Calculations on Ba2MgO3 in C2/c, #15 with DFT (r2SCAN) yield a magnetic moment per atom of 0.00 μB/atom.

With HSEsol, we obtain for LiAlSe2 in I-42d, #122 a magnetic moment per atom of 0.00 μB/atom.